Q: What does transition-state theory on r2SCAN+rVV10 give for a single Mo adatom on Cu(100) with Ga in a quarter of its top layer (remark: not checked against measurements; the adatom is metastable, as it's lower once it enters or rearranges the surface; the added element's arrangement is assumed; the prefactor is assumed, and may be tenfold off)?
A: The exchange frequency per pathway with a surface atom at 25 °C is 130 s⁻¹, the exchange frequency per pathway with a surface atom at 100 °C is 15000 s⁻¹, the exchange frequency per pathway with a surface atom at 250 °C is 3.5e+06 s⁻¹ and the exchange frequency per pathway with a surface atom at 400 °C is 7e+07 s⁻¹.

Task: estimate the transition-state theory on PBEsol with r2SCAN+rVV10's prefactor result for an isolated Ru adatom on W(110) with 25% Ni in the top layer (remark: not checked against measurements; the added element's arrangement is assumed; the prefactor is assumed, and may be tenfold off).
Answer: exchange frequency per pathway with a surface atom at 25 °C 1.1e-08 s⁻¹, exchange frequency per pathway with a surface atom at 100 °C 0.00013 s⁻¹, exchange frequency per pathway with a surface atom at 250 °C 6.1 s⁻¹ and exchange frequency per pathway with a surface atom at 400 °C 2300 s⁻¹